[HSE06 on r2SCAN geometries] amorphous oxide of Ga and Zn in the atomic ratio 1:2, O atom (bonded to 1 Ga and 3 Zn; 2.63 Å from the defect) at an O vacancy (charge 0; the missing O was bonded to 1 Ga and 3 Zn; nearest metals Zn at 1.6 Å, Zn at 1.7 Å, Ga at 1.8 Å, Zn at 2.3 Å and Zn at 3.5 Å) (remark: such values missed their lab check; a learned potential made the glass): ¹⁷O QCC (C_Q) = 1.79 MHz
[HSE06 on r2SCAN geometries] amorphous oxide of In and Ga in the atomic ratio 2:1, O atom (neighbours In at 2.15 Å (which has 5 O), In at 2.21 Å (5 O), In at 2.22 Å (5 O), In at 2.38 Å (6 O); 2.33 Å from the defect) at an O vacancy (charge 0; the missing O was bonded to 2 In and 1 Ga; nearest metals Ga at 1.6 Å, In at 2.0 Å, In at 2.6 Å, In at 3.1 Å and In at 3.4 Å) (remark: such values missed their lab check; a learned potential made the glass): ¹⁷O QCC (C_Q) = 2.40 MHz, η (EFG) = 0.76
[LAK on r2SCAN geometries] amorphous phase of In-Ga-Zn-O with 3:2:1 cation stoichiometry, O atom (neighbours Ga at 1.89 Å (which has 4 O), Ga at 1.90 Å (3 O), In at 2.14 Å (5 O), In at 2.45 Å (6 O); 2.51 Å from the defect) at an O vacancy holding one H (charge +1; as H on metal; the missing O was bonded to 2 In and 2 Ga; nearest metals Ga at 1.8 Å, Ga at 2.1 Å, In at 2.5 Å, In at 2.6 Å and In at 3.6 Å) (remark: such values missed their lab check; a learned potential made the glass): ¹⁷O QCC (C_Q) = 3.79 MHz, η (EFG) = 0.53
[r²SCAN] amorphous phase of In-Ga-Zn-O with 2:1:3 cation stoichiometry, O atom (bonded to 2 In, 1 Ga and 1 Zn; 3.39 Å from the defect) at an O vacancy (charge +2; the missing O was bonded to 3 In and 1 Zn; nearest metals In at 2.3 Å, In at 2.3 Å, In at 2.4 Å, Zn at 2.8 Å and Zn at 3.3 Å) (remark: such values missed their lab check; a learned potential made the glass): ¹⁷O QCC (C_Q) = -1.21 MHz, η (EFG) = 0.26
[LAK on r2SCAN geometries] amorphous Ga-Zn oxide (Ga:Zn = 5:1), O atom (bonded to 3 Ga at 1.85 to 1.91 Å) (the higher in coupling of 2 such), defect-free, quenched sample 6 (remark: such values missed their lab check; a learned potential made the glass): ¹⁷O QCC (C_Q) = 5.94 MHz
[LAK on r2SCAN geometries] am-InGaZnO4, O atom (bonded to 1 In, 1 Ga and 1 Zn; 2.98 Å from the defect) at interstitial H (charge -1; as H on metal; nearest metals Ga at 1.7 Å, Zn at 1.7 Å, Zn at 2.7 Å, Ga at 3.3 Å and Ga at 3.3 Å) (remark: such values missed their lab check; a learned potential made the glass; usually not the lowest form at this charge; includes a lasting rearrangement of the glass): ¹⁷O QCC (C_Q) = 4.55 MHz
[HSE06 on r2SCAN geometries] amorphous oxide of In and Zn in the atomic ratio 2:1, O atom (bonded to 3 In; 3.25 Å from the defect) at interstitial H (charge -1; as a hydroxyl; nearest metals Zn at 2.5 Å, Zn at 2.6 Å, In at 2.7 Å, In at 2.8 Å and In at 2.9 Å) (remark: such values missed their lab check; a learned potential made the glass; metals trap two of the electrons, and in HSE06 such forms are almost never as stable as charge +1; includes a lasting rearrangement of the glass): ¹⁷O QCC (C_Q) = 3.85 MHz
[HSE06 on r2SCAN geometries] amorphous phase of In-Ga-Zn-O with 1:4:1 cation stoichiometry, O atom (bonded to 2 In and 1 Ga; 3.90 Å from the defect) at interstitial H (charge -1; as a hydroxyl; nearest metals Ga at 2.4 Å, Ga at 2.5 Å, In at 2.5 Å, Ga at 3.3 Å and Ga at 3.5 Å) (remark: such values missed their lab check; a learned potential made the glass; the structure isn't a minimum in HSE06; metals trap two of the electrons, and in HSE06 such forms are almost never as stable as charge +1; includes a lasting rearrangement of the glass): ¹⁷O QCC (C_Q) = 5.18 MHz